Computed values

Ca3FeLiO6 (R-3c, no. 167) by r²SCAN+U -> formation energy -2.55 eV per atom
Ge3LaPt2 (I4/mmm, no. 139) by r2SCAN meta-GGA -> permittivity at 633 nm (ε1) 1.7, permittivity at 633 nm (ε2) 15
Li2AcPO (Cmcm) by r²SCAN shifted to the HSE06 gap -> refractive index at long wavelengths 2.66, electronic permittivity 7.05, refractive index at 589 nm 2.82, birefringence at long wavelengths 0.187, birefringence at 589 nm 0.301, onset of direct absorption at 1 per μm 1.42 eV
Pd2S3 (Pmmn, no. 59) by r²SCAN+rVV10 -> mean Bader basin volume (Pd) 17.0 Å³, mean Bader basin volume (S) 23.4 Å³